First-principles data

PBEsol ΔSCF on r²SCAN geometries run on InP, sulfur–magnesium complex (SP–MgIn), charge 0, atom: Mg with 3 P at 2.50 Å and 1 S at 2.53 Å, part of the defect (remark: such values missed their lab check, which had only other elements; one k-point can split like atoms by about 0.3 eV; the frozen core may make Mg's shifts 10 to 20% too large) finished: Mg 2p core-level binding energy shift relative to substitutional Mg on the In site in charge state -1 = 0.64 eV
HSE06 ΔSCF on r²SCAN geometries run on rhombohedral perovskite LaAlO₃, nitrogen–magnesium complex (NO–MgAl), charge +2, atom: Mg with 5 O at 1.93 to 1.99 Å, part of the defect (remark: such values missed their lab check, which had only other elements; the frozen core may make Mg's shifts 10 to 20% too large) finished: Mg 2p core-level binding energy shift relative to substitutional Mg on the Al site in charge state -1 = 0.80 eV
PBEsol ΔSCF on r²SCAN geometries run on m-ZrO₂, titanium–magnesium complex (TiZr–MgZr), charge 0, atom: Mg with 7 O at 2.02 to 2.38 Å, part of the defect (remark: such values missed their lab check, which had only other elements; the frozen core may make Mg's shifts 10 to 20% too large) finished: Mg 2p core-level binding energy shift relative to substitutional Mg on the Zr site in charge state -2 = 0.61 eV